Computed values

1. BaCu5Al2 in Immm: r2SCAN meta-GGA energy of formation 0.01 eV/atom